Computed values

crystal, symmetry, system, theory, remark, result
rutile germanium dioxide, "P42/mnm, no. 136", "substitutional Mn impurity at the Ge site, charge 0, spin 3/2, about D2h symmetry, nucleus: O with 2 Ge at 1.87 to 1.91 Å and 1 Mn at 1.88 Å, 1.88 Å from the atom with the most spin, mean of 4 alike", DD-PBE0 on HSE06 geometries, -, isotropic hyperfine parameter a for ¹⁷O 0.82 MHz; electron–nuclear dipolar coupling constant T for ¹⁷O (A∥ = A_iso + 2T) -3.12 MHz; ¹⁷O C_Q 7.72 MHz; net spin within the atom's Voronoi cell 0.012 electrons
amorphous In-Ga-O with In:Ga = 1:1, -, "In atom (bonded to 6 O; to 5 O without the defect; 3.46 Å from the defect) at an O vacancy (charge 0; the missing O was bonded to 1 In and 2 Ga; nearest metals In at 1.3 Å, Ga at 1.6 Å, In at 3.5 Å, Ga at 3.5 Å and Ga at 3.5 Å)", HSE06 on r2SCAN geometries, "such values missed their lab check, which had only other elements; a learned potential made the glass; includes a lasting rearrangement of the glass", nuclear quadrupole interaction constant C_Q(¹¹⁵In) 268 MHz
α-alumina, -, "substitutional Ir impurity at the Al site, charge -1, spin 1/2, about C1 symmetry, nucleus: Al with 6 O at 1.82 to 2.03 Å, 2.75 Å from the atom with the most spin", PBEsol on HSE06 geometries, -, ²⁷Al quadrupolar coupling constant -2.01 MHz; net spin within the atom's Voronoi cell 0.002 electrons
nickel disilicide, "Fm-3m, no. 225", "interstitial Ti atom next to a Ni vacancy, in a hole beside the vacant site", RPBE, not checked against measurements; the real crystal may never be dilute in its defects, "formation-energy difference from Ti_Ni -0.29 eV; formation energy relative to the most stable Ti site in the extreme Ni-rich limit, where a native defect has zero formation energy 1.28 eV; formation energy relative to the most stable Ti site in the extreme Si-rich limit, where a native defect has zero formation energy 0.00 eV; formation energy above that of the most favorable Ti site, for chemical potentials at the middle of their allowed range 0.53 eV"
bare W(110), -, "surface W atom (bonded to 10 W, and to 3 C of the adsorbate; 0.1 Å above the adsorbate-free surface's top heavy atom) beside intact adsorbed (benzene)(1,3-cyclohexadiene)ruthenium, coverage 0.88 per nm²", r2SCAN+rVV10, "partly dissociated, with a bond stretched by over 18%", d_min(W–W) 2.75 angstrom; d_max(W–W) 3.18 angstrom; distance from W to the nearest C atom of the adsorbate 2.13 angstrom; longest W–C(ads) bond length 2.49 angstrom
Ta(110) (clean surface), -, "surface Ta atom (bonded to 10 Ta, and to Ga of the adsorbate; level with the adsorbate-free surface's top heavy atom; one of 2 alike) beside reacted GaMe3 (split into CH3Ga (on Ta) and 2 × CH3 (on Ta)), coverage 0.81 per nm²", PBEsol ΔSCF on r2SCAN+rVV10 geometries, "its lab check passed, but had no case like this; other products may be lower", BE(Ta 4f7/2) relative to the Fermi edge with single-line experimental calibration 21.75 eV; Ta 4f7/2 BE shift from the substrate signal 0.18 eV
a shorted capacitor of polar (Pca21) HfO2 (111) between Ru(0001) electrodes, -, "6 cation planes thick, hcp Ru strained to fit the film, abrupt single-domain model, polarization counted from cubic fluorite, with 1/2 O added and 1/2 H added for each outermost cation at its top interface, polarized toward the top interface, at the interface that the polarization points away from", r2SCAN+rVV10, not checked against measurements, interplanar distance from the film's interfacial cation layer to the nearest electrode plane 2.90 angstrom; intralayer buckling of the electrode's 1st layer 0.15 angstrom; Bader charge per unit area of the electrode half nearer the interface 1.29 e/nm²; mean Bader charge q_Bader of the film's outermost O -1.24 e; maximum O–cation rumpling at the film's termination (positive for O outward) 0.98 angstrom
a-InGaZnO (In:Ga:Zn = 1:1:4), -, metal with a share of the trapped electrons at interstitial H (charge -1; with two electrons trapped on metals), LAK ΔSCF on r2SCAN geometries, "not checked against measurements; a learned potential made the glass; without the cell's charged background, about 0.2 eV higher per unit of positive charge; most sites may ionize in a larger cell; some sites aren't minima in HSE06; some sites include a lasting rearrangement of the glass; most sites are probably less stable than at charge +1", "mean shift in Ga 2p core-electron binding energy (ΔCEBE) across 5 sites where the atom is gallium, measured from that element's average in the defect-free film -0.66 eV; Ga 2p XPS binding-energy shift from the element's average in the defect-free film (lowest of 5 sites occupied by Ga) -1.29 eV; maximum ΔE_B(Ga 2p) over 5 Ga-occupied sites, referenced to the mean for Ga in the defect-free film -0.05 eV"
third transition state in the aqueous cleavage of the Si-Si bond of SiH(SiH3)(OH)-SiH3 (a cluster model of silicon) by OH⁻ with N(CH3)4⁺, -, "3 further explicit waters, etchant at 1 mol/L, its parts already together, associative path; at this point: H transfer", ωB97M-V/SMD//B3LYP-D4, -, partial charge on the central Si from IAO population analysis 1.21 e; intrinsic atomic orbital (IAO) charge of the departing silicon -0.05 e
clean rutile TiO2 (110) surface, -, "ordered monolayer of the thiol C11H24OS (R-SH → RS* + H*, R = 11-hydroxyundecyl, H* on a surface anion), 2.61 molecules per nm², 1 per cell", rev-vdW-DF2, not checked against measurements; sensitive to the slab's thickness, "ΔE_rxn per molecule (vs uncoated surface + gas, negative if favourable) -1.75 eV; monolayer formation energy per unit area from the uncoated surface and the gas (negative if favourable) -4.6 eV/nm²"
reaction Pt(CH3)3(Cp)* → Pt(cyclo[CCHCHCHCH])(CH3)3* + H* on Si-terminated PtSi(011) (axes b < a < c) precovered with 5.7 I per nm², -, 1.58 nm² cell, optB88-vdW//rev-vdW-DF2, "the same calculation in rev-vdW-DF2 missed its lab check on clean surfaces' barriers; the layer rearranges into a higher form than its reference, and a lower one may exist", "apparent activation barrier, referenced to the gas-phase reactant 1.31 eV"
clean TiN(100) surface, -, "one impact of a neutral 50 eV Ar atom, incident at 75° from the normal, on a line that passes 1.24 Å from N at the top and 1.97 Å from Ti 0.2 Å below the top, slab at 0 K, depths below the host's highest atom, negative above it", r2SCAN molecular dynamics, "one trajectory, not a mean", ΔPE at 0.8 fs -0.02 eV; ΔPE at 5 fs -0.03 eV; ΔPE at 9.2 fs -0.04 eV; ΔPE at 13.4 fs -0.04 eV; ΔPE at 17.6 fs -0.04 eV; ΔPE at 21.8 fs -0.05 eV
GeO2 on Ge(111), -, O atom (bonded to 2 Ge at 1.73 to 1.79 Å with an angle of 136°; 3.6 Å from the defect's centre; 0.5 Å into the amorphous GeO2 from the interface) at a Ge dangling bond (backed by three Ge) (charge 0; spin moment 1 μB; 1.0 Å into the Ge from the interface) in a stack, PBEsol ΔSCF on HSE06 geometries, atoms' shifts narrowly missed their lab check; one small model of the interface, initial-state O 1s CLS vs. the mean line of the defect-free a-GeO2 interior -0.15 eV; final-state contribution to the O 1s core-level shift relative to the mean line inside defect-free amorphous GeO2 -0.75 eV
alpha-quartz silica, -, "substitutional C impurity at the Si site next to an interstitial F atom, net spin 1 μB at charge -2 and 0 μB at charge -3", HISS, it has rearranged away from the named sites; a lower electronic state was found; the pair isn't bound at some charges; an unsure charge correction; such values missed their lab check, "vertical photoionization energy for electron emission from charge state -3 4.74 eV; vertical PL energy, valence band hole captured by the defect at q = -3 4.24 eV"
(CH3)2NNH2 adsorbed on the Mo(110) surface with 2.3 preadsorbed EtCp ligands per nm², -, 1.75 nm² cell, rev-vdW-DF2, this method missed its lab check on clean surfaces; the clean surface's cell may differ in width, ΔE_ads relative to the clean surface (positive = weaker adsorption) 0.91 eV
amorphous In-Zn oxide (In:Zn = 2:1), -, "O atom (neighbours Zn at 2.16 Å (which has 5 O), In at 2.27 Å (6 O), In at 2.28 Å (5 O), In at 2.28 Å (5 O), In at 2.34 Å (5 O); 2.38 Å from the defect) at an O vacancy holding one H (charge +1; as H on metal; the missing O was bonded to 3 In; nearest metals In at 2.0 Å, In at 2.3 Å, In at 2.4 Å, In at 3.1 Å and In at 3.2 Å)", HSE06 on r2SCAN geometries, "such values missed their lab check; a learned potential made the glass; the structure isn't a minimum in HSE06; the sign means little, as η is near 1", electric quadrupole coupling constant C_Q of the O-17 nucleus -1.86 MHz; quadrupolar asymmetry 0.98
amorphous InGaZnO4 surface with 6.9 OH groups per nm², -, "band of the Ga-O stretch of O bonded to Ga and Zn (mixed with the motion of the slab's own bonds; Zn-O stretch of O bonded to Ga and Zn; one mode per cell) at the reacting site after the step O-H* + O-ZnEt* → (O)2Zn* + C2H6 (earlier: ZnEt2 binds at O-H and loses Et as C2H6), 1.2 nm² cell", r2SCAN+rVV10, "not checked against measurements; one small patch, and a learned potential made the glass; the product may have lower forms", absolute IR intensity A per cell (E-field perpendicular to the surface) 24 km/mol
gas-phase protonolysis TS for Ta(CH3)3Cl2 + CH3CH2OH → Ta(CH3CH2O)(CH3)3Cl + HCl, -, singlet path, ωB97X-D3(BJ), -, distance between the Ta and Cl atoms of the bond being broken 2.98 angstrom; Mayer bond order of the scissile tantalum–chlorine bond 0.34; distance between the H and O atoms of the bond being broken 1.24 angstrom; Mayer bond order of the scissile hydrogen–oxygen bond 0.36; incipient Ta–O bond distance 2.02 angstrom; Mayer bond order of the forming Ta-O bond 0.74
gallium nitride, -, "substitutional Mn impurity at the Ga site next to a Ga vacancy, charge -3, spin 2, about Cs symmetry, nucleus: Ga with 4 N at 1.92 to 1.96 Å, 3.19 Å from the atom with the most spin, mean of 2 alike", PBEsol on HSE06 geometries, may be spin-contaminated; the isotropic part lacks core polarization, gallium-69 contact hyperfine constant 12.3 MHz; ⁶⁹Ga anisotropic hyperfine parameter b (A∥ = a + 2b) 0.72 MHz
the reaction CO* → C* + O* on Si/Ti-terminated C54-TiSi2(131) (axes a < b < c), -, -, rev-vdW-DF2, -, carbon-oxygen distance in the activated complex (bond being broken) 1.93 angstrom; modulus of the imaginary harmonic frequency of the transition structure on a rigid slab 492 1/cm; transition-state net Bader charge of the adsorbate -2.71 e; zero-point energy contribution to the forward activation barrier -0.06 eV
product complex for the gas-phase protonolysis reaction InCl2F + HCl → InCl3 + HF, -, singlet, PW6B95-D3(BJ)//ωB97X-D3(BJ), not checked against measurements, "enthalpy minus the summed enthalpies of the isolated reactants, all at 298 K -91.6 kJ mol⁻¹"
interstitial B at the coincidence interface of Si-terminated CoSi2(111) with two sheets of graphene, -, "most stable interstitial site that displaces no host atom, one solute atom per 1.10 nm², matched at 3:7 surface cells, rotated by 10.9°, graphene strained by 0.1% and 0.1%", r2SCAN+rVV10, "not checked against measurements; an idealized interface, with no sites tried inside the graphene; it's nearly two separate defects in one place", "segregation energy from its most stable form, which pushes one Co off its site into an interstice, in bulk CoSi2 (negative if bound) -0.17 eV"
amorphous In-Zn oxide (In:Zn = 5:1), -, "O atom (bonded to 4 In; 3.51 Å from the defect) at interstitial H (charge -1; as a hydroxyl; nearest metals In at 2.6 Å, In at 2.7 Å, In at 2.7 Å, In at 3.0 Å and In at 3.1 Å)", HSE06 on r2SCAN geometries, "such values missed their lab check; a learned potential made the glass; it may ionize in a larger cell; metals trap two of the electrons, and in HSE06 such forms are almost never as stable as charge +1; includes a lasting rearrangement of the glass", electric quadrupole coupling constant C_Q of the O-17 nucleus -2.58 MHz
gas-phase abstraction MoO2(acac)2 + OH → MoO2(CH3C(O)CHC(CH2)O)(acac) + H2O, -, acac: acetylacetonate, ωB97M-V//ωB97X-D3(BJ), -, "transmission coefficient κ (Eckart tunneling, highest TS, 100 °C) 1; transmission coefficient κ (Eckart tunneling, highest TS, 200 °C) 1; transmission coefficient κ (Eckart tunneling, highest TS, 300 °C) 1; transmission coefficient κ (Eckart tunneling, highest TS, 400 °C) 1"
amorphous In-Ga-O with In:Ga = 2:1, -, "O atom (bonded to 2 In and 2 Ga; 3.44 Å from the defect) at interstitial H (charge -1; as a hydroxyl; nearest metals Ga at 2.6 Å, In at 2.7 Å, In at 2.7 Å, In at 2.8 Å and Ga at 3.0 Å)", LAK on r2SCAN geometries, "such values missed their lab check; a learned potential made the glass; it may ionize in a larger cell; metals trap two of the electrons, and in HSE06 such forms are almost never as stable as charge +1", electric quadrupole coupling constant C_Q of the O-17 nucleus 1.81 MHz
a-InGaZnO (In:Ga:Zn = 1:2:1), -, "O atom (bonded to 2 In and 1 Zn; 3.11 Å from the defect) at an O vacancy (charge 0; the missing O was bonded to 2 In, 1 Ga and 1 Zn; nearest metals Zn at 1.7 Å, In at 2.1 Å, In at 2.1 Å, Ga at 2.5 Å and In at 3.3 Å)", LAK on r2SCAN geometries, such values missed their lab check; a learned potential made the glass, electric quadrupole coupling constant C_Q of the O-17 nucleus 4.10 MHz
Sb2Te3, -, "recoiling Sb atom, tetradymite structure, bonded to 6 Te, 140-atom cell at 0 K, at r2SCAN+rVV10's lattice, kicked about 3° off the line of one of its bonds, towards that neighbour, 3° from pointing at a bonded neighbour, 54° from the c axis, on a line that passes 0.1 Å from the Te atom 3.0 Å ahead, one trajectory after a recoil of 14.3 eV", r²SCAN, not checked against measurements, excess energy of the relaxed damaged cell over the undamaged cell 3.24 eV
reactant adduct in the vapor-phase ligand-exchange step Mo(CH2CHCH2)4 + AlH3 → MoH(CH2CHCH2)3 + AlH2(CH2CHCH2), -, singlet, ωB97X-D3(BJ), -, "entropy minus the summed entropies of the isolated reactants, all at 1 bar and 298 K -130.6 J/(mol K); total Hirshfeld charge of the reactant 1 fragment 0.23 e"
gaseous cyclo[C(CO)CHCHCHCH], -, 10 Pa in 100 Pa of N2, unimolecular rate theory on r2SCAN-D4//PBE0-D3(BJ), "the same calculation in ωB97M-V missed its lab check on main-group rates; faster routes may be missing; the fastest channel needs a change of spin, so may be far slower", log10 of the upper limit to the total single-step unimolecular decomposition rate in s⁻¹ at 100 °C -26.0; log10 of the upper limit to the total single-step unimolecular decomposition rate in s⁻¹ at 200 °C -16.5; log10 of the upper limit to the total single-step unimolecular decomposition rate in s⁻¹ at 300 °C -10.4; log10 of the upper limit to the total single-step unimolecular decomposition rate in s⁻¹ at 400 °C -6.2
polar orthorhombic (Pca21) ZrO2 with Al on 6.25% of the cation sites and W on 3.12% of the cation sites, -, "stress-free, one quasi-random Zr29Al2WO64 cell, uniform polarization reversal with oxygen crossing the cation planes, through Pbcm", LDA, the same calculation in r2SCAN+rVV10 missed its lab check; real films switch at far lower fields, "homogeneous-switching coercive field from the path's steepest slope, forward 13.5 MV/cm; E_c,int from the path's maximum slope, backward direction 13.2 MV/cm"
rupture of the Si–N linkage upon H2F3⁻ attack on Si(NHSiH3)F2–NHSiH3 (a molecular model of silicon nitride) in aqueous media, -, "3 further explicit waters, etchant at 1 mol/L, associative path", ωB97M-V/SMD//B3LYP-D4, this method missed its lab check, Gibbs free energy change for forming the third intermediate (adduct) from the isolated reactants at 25 °C -32.6 kJ mol⁻¹; Gibbs free energy of the fourth intermediate (adduct) relative to the separated reactants at 25 °C -87.7 kJ mol⁻¹; ΔG of the product complex vs. separated reactants (25 °C) -112.3 kJ mol⁻¹
amorphous carbon hydrogenated to 36 at.% H (model composition C96H54), -, "reaction C-C + HBr → C-Br + H-C of one molecule with one C-C bond, at one 1.58 Å bond picked for a low transition state, with the attacked C bonded to 4 C, and the leaving C to 1 H and 2 C at angles of 110° and 125° to the bond", rev-vdW-DF2 on r2SCAN+rVV10 geometries, the same calculation in r2SCAN+rVV10 missed its lab check on reaction energies; the glass is a bond-switching model, reaction energy relative to the gas-phase molecule and the pristine glass (negative = exothermic) 0.24 eV